Computed values

Task: estimate the PBEsol on r2SCAN geometries result for substitutional Ga on the Al site at the (10-10) IDB* in aluminum nitride (P6_3mc, hexagonal) (charge 0) (remark: not checked against measurements).
Answer: E_seg at the site nearest the fault plane, negative for binding 0.042 eV and E_seg at the most stable site near the fault, negative for binding -0.001 eV

Q: What does r²SCAN give for Co substituting for Au at an intrinsic stacking fault (ISF) on (111) in gold (Fm-3m, cubic) (remark: not checked against measurements)?
A: The E_seg at the site nearest the fault plane, negative for binding is 0.069 eV and the E_seg at the most stable site near the fault, negative for binding is 0.002 eV.

Task: estimate the PBEsol on rescaled r2SCAN geometries (VASP) result for Pb on Ge's site at the coherent twin boundary on (111) in Ge (Fd-3m) (charge 0) (remark: not checked against measurements).
Answer: E_seg at the site nearest the fault plane, negative for binding -0.042 eV

Task: estimate the RPBE on r2SCAN geometries result for substitutional W on the Ta site at the maximum of the generalized stacking fault energy (GSFE) curve for 1/2[1-11] slip on the (110) plane in tantalum (Im-3m, cubic) (remark: not checked against measurements).
Answer: E_seg at the site nearest the fault plane, negative for binding 0.196 eV and E_seg at the most stable site near the fault, negative for binding -0.002 eV

Task: estimate the BEEF-vdW on rescaled rev-vdW-DF2 geometries result for substitutional Cl on one Sc site 2.6 Å below the Sc-terminated ScSi(010) surface (axes c < a < b, Cl relaxes off the site) (remark: the same calculation in rev-vdW-DF2 missed its lab check on pure metals; run without spin, though it may be magnetic; a whole plane shifted sideways, so it may depend on the slab's size; reference state: metastable, as a structure with a displaced host atom lies over 1 eV lower).
Answer: impurity segregation energy, E(this site) − E(same site type 4.8 Å deep) 0.06 eV

Q: What does RPBE on r2SCAN geometries give for Fe_Ir at the (110) APB in IrAl (Pm-3m, cubic) (with a shift of 1/2[1-11], after sliding sideways from the ideal structure) (remark: not checked against measurements; the reference site may not be converged; the guest's magnetic state differs between sites)?
A: The E_seg at the site nearest the fault plane, negative for binding is 0.523 eV and the E_seg at the most stable site near the fault, negative for binding is 0.231 eV.

Q: What does BEEF-vdW on rescaled rev-vdW-DF2 geometries give for the θ-CuAl2(001) slab with one S atom substituted at the Cu site 1.0 Å below its Al-terminated surface (S relaxes off the site) (remark: the same calculation in rev-vdW-DF2 missed its lab check on pure metals; reference state: a host atom moved far off its site)?
A: The impurity segregation energy, E(this site) − E(same site type 3.5 Å deep) is -2.43 eV.

Task: estimate the r²SCAN result for Nb_Al at the (110) APB in nickel monoaluminide (Pm-3m, cubic) (with a shift of 1/2[1-11], after sliding sideways from the ideal structure) (remark: not checked against measurements).
Answer: E_seg at the site nearest the fault plane, negative for binding -0.281 eV

Q: What does r²SCAN give for Zr on Sc's site at the superlattice intrinsic stacking fault on (111) in Al3Sc (Pm-3m) (with a shift of 1/3[-1-12]) (remark: not checked against measurements)?
A: The E_seg at the site nearest the fault plane, negative for binding is 0.104 eV, the E_seg at the most stable site near the fault, negative for binding is 0.021 eV and the change in fault energy per 1% of sites, estimated for a dilute random solid solution is 1.7 mJ/m².

Task: estimate the PBEsol on r2SCAN geometries result for Si-site Sn at a (001) planar stacking fault (SF) in titanium disilicide (Fddd, orthorhombic) (with a shift of 1/4[110], axes b < a < c) (remark: not checked against measurements).
Answer: E_seg at the site nearest the fault plane, negative for binding -0.100 eV

Task: estimate the r²SCAN result for Sn substituting for N at a prismatic stacking fault (PSF) on (11-20) in gallium nitride (P6_3mc, hexagonal) (with a shift of 1/2[1-101], charge -1) (remark: not checked against measurements).
Answer: E_seg at the site nearest the fault plane, negative for binding -1.373 eV

Task: estimate the RPBE on r2SCAN geometries result for substitutional Bi on the Pt site at the maximum of the generalized stacking fault energy (GSFE) curve for 1/6[11-2] slip on the (111) plane in platinum (Fm-3m, cubic) (remark: not checked against measurements).
Answer: E_seg at the site nearest the fault plane, negative for binding -0.332 eV

Task: estimate the r2SCAN+rVV10 on rescaled rev-vdW-DF2 geometries result for the W_Si defect 3.1 Å beneath the Ni-terminated (100) surface of δ-Ni2Si (axes b < a < c) (remark: the same calculation in rev-vdW-DF2 missed its lab check on pure metals; reference state: metastable, as a structure with a displaced host atom lies lower).
Answer: impurity segregation energy, E(this site) − E(same site type 3.5 Å deep) 0.05 eV

Q: What does PBEsol on r2SCAN geometries give for interstitial hydrogen at a coherent (111) twin boundary in copper (Fm-3m, cubic) (remark: not checked against measurements)?
A: The segregation energy at the lowest-energy site in the fault (negative = bound) is -0.025 eV.

Task: estimate the PBEsol on rescaled r2SCAN geometries (VASP) result for Sb_As at the (110) APB in gallium arsenide (F-43m, cubic) (after sliding sideways from the ideal structure, charge 0) (remark: not checked against measurements; the reference site may not be converged).
Answer: E_seg at the site nearest the fault plane, negative for binding -0.174 eV

Task: estimate the r2SCAN (VASP) result for Se occupying the Si lattice site at a (4,4)-type quadruple Shockley fault lying in the (0001) plane of silicon carbide (P6_3mc, hexagonal) (4H polytype, Zhdanov numbers counted towards the Si face, charge 0) (remark: not checked against measurements; a lower structure may be missing).
Answer: stacking-fault segregation energy (site closest to the fault plane, bulk k-site reference, negative if favorable) 0.211 eV and minimum segregation energy over sites near the fault (with respect to the cubic site in the bulk, negative for attraction) -0.036 eV